First-principles data

tetragonal Hf2NbGe2 (P4/mbm) was studied in DFT (LDA) (remark: doubtful: it includes the strain energy of another functional's geometry), where its formation energy equals -0.75 eV per atom.